DFT results

Q: What does PBEsol+DMFT give for calcium nickel germanide (CaNiGe) (P4/nmm)?
A: The long-time d-shell moment in the paramagnet (maximum over sites) is 0.075 Bohr magnetons, the max. instantaneous d moment is 0.971 Bohr magnetons and the m*/m<sub>band</sub> is 1.198.

Q: What does PBEsol+DMFT give for Ni<sub>4</sub>Se<sub>3</sub>O (I-42m)?
A: The long-time d-shell moment in the paramagnet (maximum over sites) is 0.236 Bohr magnetons, the max. instantaneous d moment is 1.018 Bohr magnetons and the m*/m<sub>band</sub> is 1.830.

Task: estimate the PBEsol+DMFT result for the Er-Mn-Co compound ErMnCo<sub>4</sub> (F-43m).
Answer: long-time d-shell moment in the paramagnet (maximum over sites) 3.755 Bohr magnetons and max. instantaneous d moment 3.870 Bohr magnetons

Q: What does PBEsol+DMFT give for the Co-Ga-Al compound Co<sub>2</sub>GaAl (P4/mmm)?
A: The long-time d-shell moment in the paramagnet (maximum over sites) is 0.170 Bohr magnetons, the max. instantaneous d moment is 1.345 Bohr magnetons and the m*/m<sub>band</sub> is 1.442.

Q: What does PBEsol+DMFT give for V2CoSi2 (Immm)?
A: The long-time d-shell moment in the paramagnet (maximum over sites) is 0.227 Bohr magnetons, the max. instantaneous d moment is 1.902 Bohr magnetons and the m*/m<sub>band</sub> is 1.338.

Q: What does PBEsol+DMFT give for the Fe-Mn compound FeMn<sub>4</sub> (I4/m) (under 12 GPa)?
A: The long-time d-shell moment in the paramagnet (maximum over sites) is 0.504 Bohr magnetons, the max. instantaneous d moment is 2.064 Bohr magnetons and the m*/m<sub>band</sub> is 1.672.

Q: What does PBEsol+DMFT give for the Pd-Ag-Au compound Pd<sub>2</sub>AgAu (P2/m)?
A: The long-time d-shell moment in the paramagnet (maximum over sites) is 0.035 Bohr magnetons, the max. instantaneous d moment is 0.646 Bohr magnetons and the m*/m<sub>band</sub> is 1.064.

Task: estimate the PBEsol+DMFT result for Nb<sub>3</sub>Zr<sub>3</sub>SiAs<sub>2</sub> (P-62m).
Answer: long-time d-shell moment in the paramagnet (maximum over sites) 0.285 Bohr magnetons, max. instantaneous d moment 1.766 Bohr magnetons and m*/m<sub>band</sub> 1.142

Task: estimate the PBEsol+DMFT result for chromium molybdenum iron silicide (Cr<sub>2</sub>MoFe<sub>6</sub>Si<sub>3</sub>) (Immm).
Answer: long-time d-shell moment in the paramagnet (maximum over sites) 1.774 Bohr magnetons and max. instantaneous d moment 2.502 Bohr magnetons

Task: estimate the PBEsol+DMFT result for calcium hafnium titanium antimonide (Ca<sub>2</sub>HfTiSb<sub>4</sub>) (P2/m).
Answer: long-time d-shell moment in the paramagnet (maximum over sites) 0.167 Bohr magnetons, max. instantaneous d moment 1.539 Bohr magnetons and m*/m<sub>band</sub> 1.128

Q: What does PBEsol+DMFT give for the Pt-Pd-Tl compound PtPdTl (C2/m)?
A: The long-time d-shell moment in the paramagnet (maximum over sites) is 0.004 Bohr magnetons, the max. instantaneous d moment is 0.696 Bohr magnetons and the m*/m<sub>band</sub> is 1.016.

Q: What does PBEsol+DMFT give for the Co-Pt compound CoPt (P4/nmm) (lattice fixed to that of RuPt)?
A: The long-time d-shell moment in the paramagnet (maximum over sites) is 1.585 Bohr magnetons, the max. instantaneous d moment is 1.911 Bohr magnetons and the m*/m<sub>band</sub> is 4.345.

Task: estimate the PBEsol+DMFT result for calcium nickel gallium silicide (CaNi<sub>2</sub>GaSi) (I4mm).
Answer: long-time d-shell moment in the paramagnet (maximum over sites) 0.070 Bohr magnetons, max. instantaneous d moment 0.971 Bohr magnetons and m*/m<sub>band</sub> 1.189

Q: What does PBEsol+DMFT give for the Mn-Cu-In compound MnCu<sub>4</sub>In (F-43m) (ε = +3% along [110], all other strain components zero)?
A: The long-time d-shell moment in the paramagnet (maximum over sites) is 3.769 Bohr magnetons and the max. instantaneous d moment is 3.861 Bohr magnetons.

Q: What does PBEsol+DMFT give for Rh2ZnAl (Fm-3m) (-1% uniaxial strain along [001])?
A: The long-time d-shell moment in the paramagnet (maximum over sites) is 0.040 Bohr magnetons, the max. instantaneous d moment is 1.098 Bohr magnetons and the m*/m<sub>band</sub> is 1.103.

Task: estimate the PBEsol+DMFT result for niobium rhodium antimonide (NbRhSb) (F-43m).
Answer: long-time d-shell moment in the paramagnet (maximum over sites) 0.378 Bohr magnetons, max. instantaneous d moment 1.791 Bohr magnetons and m*/m<sub>band</sub> 1.195

Task: estimate the PBEsol+DMFT result for half-Heusler PtTiGe (F-43m) (biaxially strained by -3% in the (110) plane).
Answer: long-time d-shell moment in the paramagnet (maximum over sites) 0.015 Bohr magnetons and max. instantaneous d moment 1.573 Bohr magnetons

Q: What does PBEsol+DMFT give for Cs2CrF5 (P4/mmm)?
A: The long-time d-shell moment in the paramagnet (maximum over sites) is 2.926 Bohr magnetons and the max. instantaneous d moment is 3.009 Bohr magnetons.

Q: What does PBEsol+DMFT give for the Sc-Ni-Zn compound ScNi<sub>2</sub>Zn (Immm)?
A: The long-time d-shell moment in the paramagnet (maximum over sites) is 0.084 Bohr magnetons, the max. instantaneous d moment is 0.974 Bohr magnetons and the m*/m<sub>band</sub> is 1.216.

Q: What does PBEsol+DMFT give for the Co-Ir compound CoIr<sub>7</sub> (Fm-3m)?
A: The long-time d-shell moment in the paramagnet (maximum over sites) is 0.701 Bohr magnetons, the max. instantaneous d moment is 1.595 Bohr magnetons and the m*/m<sub>band</sub> is 1.246.

Task: estimate the PBEsol+DMFT result for niobium oxide (NbO) (Pm-3m).
Answer: long-time d-shell moment in the paramagnet (maximum over sites) 0.107 Bohr magnetons, max. instantaneous d moment 1.582 Bohr magnetons and m*/m<sub>band</sub> 1.129

Task: estimate the PBEsol+DMFT result for aluminum nickel phosphide (AlNiP) (P6<sub>3</sub>/mmc) (lattice fixed to that of MgNiP).
Answer: long-time d-shell moment in the paramagnet (maximum over sites) 0.054 Bohr magnetons, max. instantaneous d moment 0.980 Bohr magnetons and m*/m<sub>band</sub> 1.141

Q: What does PBEsol+DMFT give for vanadium tantalum tungsten germanide (V<sub>2</sub>TaWGe<sub>8</sub>) (P-1)?
A: The long-time d-shell moment in the paramagnet (maximum over sites) is 0.189 Bohr magnetons, the max. instantaneous d moment is 1.890 Bohr magnetons and the m*/m<sub>band</sub> is 1.162.

Q: What does PBEsol+DMFT give for sodium lutetium ruthenium hydride (NaLuRuH<sub>6</sub>) (F-43m)?
A: The long-time d-shell moment in the paramagnet (maximum over sites) is 0.046 Bohr magnetons and the max. instantaneous d moment is 1.279 Bohr magnetons.